MACE-MPA-0 (machine-learned potential) gives In2Zr2Se3S3 in No. 6 a formation energy of -0.9 eV/atom. r2SCAN predicts that Sr3Zn2Sn2 in No. 71 has a formation energy of -0.6 eV/atom. r2SCAN predicts that InAlSe2 in No. 8 has a formation energy of -0.8 eV/atom. r2SCAN+D3(BJ) predicts that RbAs4N3O6 in P6/mmm has a formation energy of -1.1 eV/atom. BEEF-vdW gives Hf4NiAs in P4/mcc a formation energy of -0.5 eV/atom. PBEsol predicts that SrIr3Zn2 in No. 191 has a formation energy of -0.2 eV/atom. PBEsol predicts that ZrNbCN in No. 123 has a formation energy of -1.2 eV/atom. HSE06 gives Zr2NiRu in Pmc21 a formation energy of -0.5 eV/atom.